The reaction Ge-H* + SiCl4 → Ge-Cl* + SiHCl3 (ligand's swap with surface hydrogen) on H-terminated Ge(100)-(2×1) with one H per dimer atom (periodic surface cell, 1.28 nm²) was studied in r2SCAN+rVV10, where its zero-point correction to the activation barrier (from the adsorbed state) equals 0.00 eV, its zero-point correction to the transition-state energy (relative to the separated reactants) equals 0.02 eV, its zero-point correction to the adsorption energy before reaction equals 0.02 eV and its zero-point correction to the reaction energy (from the separated reactants to the separated products) equals 0.02 eV.
The reaction H* + H* → H2(g) (recombinative desorption) at two top atoms that face each other across a trough (Al-H and As-H) on otherwise bare AlAs(110) surface (slab area 1.36 nm² per cell) was studied in r2SCAN+rVV10, where its zero-point correction to the activation barrier equals -0.10 eV and its zero-point correction to the reaction energy (to the separated products) equals -0.11 eV.
The reaction Zn(CH3)2(g) → ZnCH3* + CH3* (dissociative adsorption; ZnCH3 goes to the P atom and CH3 to the In atom) at two bonded surface atoms (bare In and bare P) on bare A face of InP(111) reconstructed with 2×2 periodicity (periodic surface cell, 1.80 nm²) was studied in r2SCAN+rVV10, where its zero-point correction to the activation barrier (from the adsorbed state) equals 0.00 eV, its zero-point correction to the transition-state energy (relative to the separated reactants) equals 0.02 eV, its zero-point correction to the adsorption energy before reaction equals 0.03 eV and its zero-point correction to the reaction energy (from the separated reactants to the product) equals 0.04 eV.
Within r2SCAN+rVV10, the reaction N-H* + HfI4 → N-HfI3* + HI (first ligand exchange) on (0001) surface of β-Si3N4 covered by 6.0 NH2 and 6.0 NH per nm² (periodic surface cell, 1.50 nm²) is found to have a zero-point correction to the activation barrier (from the adsorbed state) of -0.02 eV and a zero-point correction to the adsorption energy before reaction of 0.02 eV.